Compound; Case; Theory; Remark; Result
tin-doped Hf₀.₅Zr₀.₅O₂, monoclinic P21/c polymorph, 6.25% cation-site doping; film constrained in plane to the (111) net of the polar phase, biaxially strained by 0%, own lowest-energy orientation, alloy modeled by one Hf₁₅Zr₁₅Sn₂O₆₄ SQS; r2SCAN+rVV10; the monoclinic phase is strongly distorted; "mean Bader charge of Sn 2.60 e; mean Bader charge of Hf 2.73 e; mean Bader charge of Zr 2.69 e; mean Bader charge of O -1.35 e"
Sn-substituted Hf₀.₅Zr₀.₅O₂ with the tetragonal P42/nmc structure and an Sn cation fraction of 37.5%; fully relaxed Sn₁₂Hf₁₀Zr₁₀O₆₄ supercell, one special quasi-random structure; r2SCAN+rVV10; -; "mean Bader charge of Sn 2.59 e; mean Bader charge of Hf 2.74 e; mean Bader charge of Zr 2.70 e; mean Bader charge of O -1.34 e"
tin-doped Hf₀.₅Zr₀.₅O₂, monoclinic P21/c polymorph, 12.5% cation-site doping; fully relaxed Hf₁₄Zr₁₄Sn₄O₆₄ supercell, one special quasi-random structure; r2SCAN+rVV10; -; "mean Bader charge of Sn 2.60 e; mean Bader charge of Hf 2.72 e; mean Bader charge of Zr 2.69 e; mean Bader charge of O -1.35 e"
antipolar orthorhombic (Pbca) ZrO2 with Sn on 3.12% of the cation sites and uncompensated vacancies on 3.12% of the O sites; stress-free, one quasi-random Zr31SnO62 cell; r2SCAN+rVV10; -; "mean Bader charge of Sn 0.52 e; mean Bader charge of Zr 2.67 e; mean Bader charge of O -1.34 e"
tin-doped HfO₂, monoclinic P21/c polymorph, 6.25% cation-site doping; film constrained in plane to the (001) net of the polar phase, biaxially strained by +2%, own lowest-energy orientation, alloy modeled by one Hf₃₀Sn₂O₆₄ SQS; r2SCAN+rVV10; -; "mean Bader charge of Sn 2.61 e; mean Bader charge of Hf 2.72 e; mean Bader charge of O -1.36 e"
tin-doped Hf₀.₅Zr₀.₅O₂, monoclinic P21/c polymorph, 6.25% cation-site doping; fully relaxed Hf₁₅Zr₁₅Sn₂O₆₄ supercell, one special quasi-random structure; r2SCAN+rVV10; -; "mean Bader charge of Sn 2.61 e; mean Bader charge of Hf 2.72 e; mean Bader charge of Zr 2.69 e; mean Bader charge of O -1.35 e"
monoclinic P21/c HfO₂ with 6.25% Sn substitution on the cation sublattice and 3.12% uncompensated vacancies on the O sublattice; fully relaxed Hf₃₀Sn₂O₆₂ supercell, one special quasi-random structure; r2SCAN+rVV10; -; "mean Bader charge of Sn 1.45 e; mean Bader charge of Hf 2.71 e; mean Bader charge of O -1.36 e"
monoclinic (P21/c) HfO2 with Sn on 3.12% of the cation sites and uncompensated vacancies on 1.56% of the O sites; stress-free, one quasi-random Hf31SnO63 cell; r2SCAN+rVV10; -; "mean Bader charge of Sn 1.48 e; mean Bader charge of Hf 2.72 e; mean Bader charge of O -1.36 e"
Sn-doped antipolar o-ZrO₂ (Pbca) with Sn on 6.25% of cation sites and 3.12% of O sites vacant without charge compensation; fully relaxed Zr₃₀Sn₂O₆₂ supercell, one special quasi-random structure; r2SCAN+rVV10; -; "mean Bader charge of Sn 1.46 e; mean Bader charge of Zr 2.68 e; mean Bader charge of O -1.34 e"
monoclinic (P21/c) HfO2 with Sn on 6.25% of the cation sites; stress-free, one quasi-random Hf30Sn2O64 cell; r2SCAN+rVV10; -; "mean Bader charge of Sn 2.61 e; mean Bader charge of Hf 2.72 e; mean Bader charge of O -1.36 e"
monoclinic P21/c Hf₀.₅Zr₀.₅O₂ with 6.25% Sn substitution on the cation sublattice and 1.56% uncompensated vacancies on the O sublattice; fully relaxed Hf₁₅Zr₁₅Sn₂O₆₃ supercell, one special quasi-random structure; r2SCAN+rVV10; -; "mean Bader charge of Sn 2.04 e; mean Bader charge of Hf 2.72 e; mean Bader charge of Zr 2.68 e; mean Bader charge of O -1.35 e"
polar orthorhombic (Pca21) ZrO2 with Sn on 6.25% of the cation sites; stress-free, one quasi-random Zr30Sn2O64 cell; r2SCAN+rVV10; -; "mean Bader charge of Sn 2.60 e; mean Bader charge of Zr 2.69 e; mean Bader charge of O -1.34 e"